formula & symmetry & functional & formation energy [eV/atom] \\
\hline
Ba2TaIrSe6 & P-3m1 & DFT (r2SCAN) & -1.4 \\
divanadium hydride (V$_2$H) & P4$_2$/mnm & DFT (r2SCAN) & -0.1 \\
TiMgK$_2$Se$_4$ & Fddd & DFT (PBE) & -1.2 \\
lithium zinc phosphide (LiZnP) & R3m & DFT (r2SCAN) & -0.6 \\